First-principles data

Rb$_2$Zn$_5$Sb$_4$ (Cmcm, #63), r2SCAN structure, axes b < a < c by r2SCAN+SOC (remark: without dispersion, so weakly bound layers or chains may lie too far apart; its Fermi surface is small, so slight doping could change this greatly; it has a gap, or nearly one, in some functional, so may be no metal) -> average Fermi velocity 4.95 ×10⁵ m/s
NaAuGe (Imm2), r2SCAN structure, axes a < b < c by DFT-PBEsol -> average Fermi velocity 8.01 ×10⁵ m/s
CrB-type HfAl (Cmcm), r2SCAN structure, axes a < c < b by DFT-PBEsol -> average Fermi velocity 5.50 ×10⁵ m/s
Nb$_2$OsB$_2$ (P4/mnc, #128), r2SCAN structure by DFT-PBEsol -> average Fermi velocity 3.08 ×10⁵ m/s